DFT results

1. AsInSn<sub>3</sub> (Pmn2<sub>1</sub>): r²SCAN+rVV10 ΔH<sub>f</sub> -0.12 eV atom⁻¹
2. GaIn<sub>4</sub>N<sub>5</sub> (I-4): r²SCAN+rVV10 bulk modulus B 153 GPa
3. KTe<sub>4</sub>Y (P4/nbm): r²SCAN+rVV10 volume per atom 33.5 Å^3/atom
4. CaCdTaN3 (Cc): r²SCANh magnetic moment per atom 0.00 Bohr magnetons per atom
5. Bi<sub>2</sub>MnO<sub>6</sub>Ti (P2<sub>1</sub>): r²SCAN maximum on-site magnetic moment 3.93 μ_B, magnetic polarization J 0.00 T, energetic preference for ferromagnetism over the lowest-lying alternative ordering -24 meV per magnetic atom
6. B<sub>2</sub>C<sub>3</sub>Hf<sub>3</sub>Ti (P3m1): r²SCAN magnetic moment per atom 0.00 Bohr magnetons per atom
7. BHf<sub>3</sub>Si<sub>3</sub>Ta<sub>2</sub> (P6<sub>3</sub>/mcm): r²SCAN magnetic moment per atom 0.00 Bohr magnetons per atom
8. CdMn7O12 (Im-3): r²SCAN+U C<sub>V</sub>/V (r2SCAN+U, harmonic, T = 298 K) 3.25 MJ/(m³·K)
9. elpasolite Cs2NaScF6 (Fm-3m): r²SCAN bulk modulus B 42 GPa
10. HfO<sub>7</sub>P<sub>2</sub> (P2<sub>1</sub>/c): r²SCAN D<sub>calc</sub> 3.96 g/cm3, energy relative to the most stable decomposition products -117 meV/atom, E<sub>coh</sub> 6.19 eV atom⁻¹; vs experimental value: HfO7P2 (Pa-3): density 4.278 g/cm³ (X-ray)
11. Cl<sub>2</sub>Cs<sub>4</sub>Se (Cmmm): DD-r²SCANH with spin-orbit coupling calculated band gap 3.49 eV
12. Ag<sub>2</sub>AlInTe<sub>4</sub> (I-4): r²SCAN bulk modulus B 44 GPa
13. PtSe<sub>2</sub> (R-3m): r²SCAN+D4 ΔH<sub>f</sub> -0.44 eV atom⁻¹
14. O<sub>6</sub>Si<sub>2</sub>Zr (P-31m): r²SCAN magnetic moment per atom 0.00 Bohr magnetons per atom
15. Ag<sub>2</sub>CaO<sub>4</sub> (I4<sub>1</sub>/a): r²SCAN volume per atom 12.7 Å^3/atom
16. MgMnO<sub>6</sub>Pt<sub>2</sub> (R3): r²SCAN+U D<sub>calc</sub> 8.45 g/cm3, energy relative to the most stable decomposition products 92 meV/atom
17. BeGa<sub>2</sub>O<sub>4</sub> (Pnma): HSEsol magnetic moment per atom 0.00 Bohr magnetons per atom
18. AlInSb<sub>2</sub> (I-42d), temperature: 300, carriers: electrons, doping: 19: AMSET, without screening, in r²SCAN with spin-orbit coupling Seebeck coefficient calculated with AMSET at room temperature and an electron concentration of 10¹⁹ cm⁻³ -169 μV/K
19. Mg<sub>7</sub>N<sub>16</sub>Ti<sub>9</sub> (P2/m): r²SCAN D<sub>calc</sub> 4.42 g/cm3, energy relative to the most stable decomposition products -1 meV/atom, E<sub>coh</sub> 5.71 eV atom⁻¹, total DOS at the Fermi energy 0.15 per eV per atom
20. O<sub>16</sub>V<sub>7</sub>W (010) surface (Fmmm): r²SCAN E<sub>surf</sub> 0.66 J/m^2
21. N<sub>2</sub>O<sub>5</sub>Ti<sub>4</sub> (010) surface (P-1): r²SCAN E<sub>surf</sub> 1.05 J/m^2
22. F<sub>3</sub>O<sub>5</sub>PbTa<sub>2</sub>Tl (P2<sub>1</sub>/c): r²SCAN volume per atom 15.2 Å^3/atom
23. HfPd<sub>8</sub> (I4/mmm): r²SCAN magnetic moment per atom 0.00 Bohr magnetons per atom
24. Ir<sub>2</sub>Ni<sub>2</sub>Pt (I4/mmm), wavelength: 633, thickness: 10: PBEsol lowest plasma energy ħω_p over all polarisations 5.04 eV, ratio of the two largest principal plasma energies (smaller/larger) 1, reflectivity R(λ = 633 nm) 78 %, plasmonic quality factor −ε<sub>1</sub>/ε<sub>2</sub> at 633 nm 0.99, CIELAB lightness 90, redness (a*) 0.00
25. HgMgS<sub>2</sub> (R-3m), wavelength: 193: HSE06 193 nm refractive index calculated with the HSE06 hybrid functional 2.20, HSE06 birefringence at 193 nm 0.909
26. LaScSe<sub>3</sub> (Pnma): HSE06 calculated direct band gap 2.26 eV
27. Pd2B (Pnnm): phonons alone in r²SCAN, at 300 K electron λ<sub>mfp</sub> (300 K, r2SCAN, any SOC correction applied) 11.7 nm, resistivity due to phonon scattering at room temperature, calculated with the r2SCAN functional and any correction for spin-orbit interaction 11.20 micro-ohm cm
28. Be<sub>2</sub>C<sub>3</sub>Hf<sub>2</sub> (R-3m): r²SCAN 300 K resistivity of 8-nm-wide square nanowires calculated with the r²SCAN functional 52.1 micro-ohm cm
29. Cs2MgCl4 (Pnma): r²SCAN magnetic moment per atom 0.00 Bohr magnetons per atom
30. GeInTe<sub>2</sub> (010) surface (P2<sub>1</sub>/c): r²SCAN+rVV10 E<sub>surf</sub> 0.21 J/m^2
31. BaLa<sub>4</sub>O<sub>13</sub>Si<sub>3</sub> (0001) surface (P-3): r²SCAN ionisation energy 5.06 eV
32. Ba<sub>3</sub>O<sub>8</sub>Sb<sub>2</sub> (R-3m): r²SCAN ΔH<sub>f</sub> -2.33 eV atom⁻¹